Compound & Symmetry & Case & Theory & Remark & Result \\
\hline
gas-phase reaction [GaCl2(OAc)]2 → 2 GaCl2(OAc) & - & - & PBE0-D3(BJ) & not checked against measurements & dissociation enthalpy at 298 K 105.8 kJ mol⁻¹; entropy of reaction at 298 K and 1 bar 220 J/(mol K) \\
O substituting for one Si atom at a depth of 5.1 Å in Si-terminated PtSi(011) & - & indexed with b < a < c, O off-site after relaxation & r2SCAN+rVV10 on rescaled rev-vdW-DF2 geometries & the same calculation in rev-vdW-DF2 missed its lab check on pure metals & formation energy of substitutional O on the Si site relative to H2O(g) − H2(g) and Si(s) 2.94 eV \\
gas-phase dissociative electron attachment e⁻ + Me-amd → CH3NC(CH3)N⁻ + CH3 & - & parent molecule: the neutral radical of the N,N'-dimethylacetamidinato ligand & PBE0-D3(BJ)//ωB97X-D3(BJ) & not checked against measurements & thermodynamic threshold energy at 0 K 1.45 eV \\
GaAs & F-43m & C on Ga's site at the intrinsic stacking fault on (111), charge +1 & r2SCAN (VASP) & not checked against measurements; uncertain by about 0.005 eV from the potential step across the fault & dopant segregation energy at the site closest to the fault plane, taken from the side of the polar fault with the lower dopant energy, negative values meaning segregation is favored 0.010 eV; dopant segregation energy at the most favorable site near the fault, taken from the side of the polar fault with the lower dopant energy, negative values meaning segregation is favored -0.027 eV \\
aqueous conversion of [Ni(C3H4N2)(OH)(H2O)4]⁺ (octahedral, triplet, ligand bound by 1 ring N, protonated at ring N) to [Ni(C3H4N2)(OH)(H2O)3]⁺ (square pyramidal, triplet, ligand bound by 1 ring N, protonated at ring N) & - & balanced by liquid water; ligand, in any protonation state: imidazole & PBE0-D3(BJ)/SMD//B3LYP-D4 with no outer waters & not checked against measurements & Gibbs energy change under standard-state conditions at 25 °C 0.5 kJ mol⁻¹ \\
Ru(0001) surface with a 1/4 ML p(2×2) oxygen adlayer in hcp hollow sites & - & surface Ru atom (bonded to 9 Ru, and to Cl of the adsorbate; 1.2 Å below the adsorbate-free surface's top heavy atom) beside intact adsorbed HCl, adsorbate coverage of 0.99 per nm² & RPBE ΔSCF on r2SCAN+rVV10 geometries & at best metastable, as a reacted form is lower & Ru 3d5/2 BE (vs. E_F, one-point calibration to experiment) 279.63 eV; ΔBE(Ru 3d5/2) vs. the substrate peak -0.36 eV \\
Si–O bond cleavage at Si(OH)2-O in the Si(OH)2O(SiH2O) ring (a cluster model of strained SiO2) by HF in aqueous solution & - & 1 M etchant, 3 more waters treated explicitly, associative channel & LC-ωPBE-D3(BJ)/SMD//B3LYP-D4 & this method missed its lab check; in ωB97M-V/SMD it lies below a neighboring minimum, so is no barrier from that side & Gibbs free energy of TS2 (Si–O bond cleavage with H transfer) relative to the separated reactants at 25 °C -26.4 kJ mol⁻¹ \\
gas-phase dissociative ionization e⁻ + AlH2(nBu) → AlH(nBu) + H⁺ + 2 e⁻ & - & - & r2SCAN-D4//ωB97X-D3(BJ) & not checked against measurements & thermodynamic threshold energy at 0 K 17.04 eV \\
gas-phase reaction Y(iPr-fmd)3 → Y(iPr-fmd)2 + iPr-fmd & - & iPr-fmd: N,N'-diisopropylformamidinato & ωB97M(2)//PBE0-D3(BJ) & not checked against measurements; the functionals disagree widely & BDE_298 514.7 kJ mol⁻¹ \\
polar Pca2₁ HfO2 with cation-site fractions of 3.12% Ba and 6.25% Nb & - & relaxed lattice parameters and positions (zero stress), one Hf29Nb2BaO64 SQS, no configurational averaging & HSE06 & not checked against measurements & polycrystalline bulk modulus in the Hill approximation 198 GPa; arithmetic mean of the Voigt and Reuss shear moduli 107 GPa \\
post-reaction complex of the ligand exchange WCl5 + SiH(CH3)3 → WHCl4 + SiCl(CH3)3 in the gas phase & - & S = 1/2 & ωB97X-D3(BJ) & - & Si–Cl separation for the bond created by the reaction 2.14 Å; Si-Cl MBO (bond formed on reaction) 0.88 \\
gas-phase dissociation AlMe3(PH3) → AlMe2(PH3) + CH3 & - & - & CCSD(T)//ωB97X-D3(BJ) & not checked against measurements & bond dissociation energy at 0 K 3.55 eV \\